Formula, Symmetry, Theory, Magnetic anisotropy energy density [MJ/m³], Anisotropy energy E_ani [meV per magnetic atom]
NiCo₃Se₄, "P4̄3m, #215", r2SCAN + spin-orbit coupling, -0.13, -0.044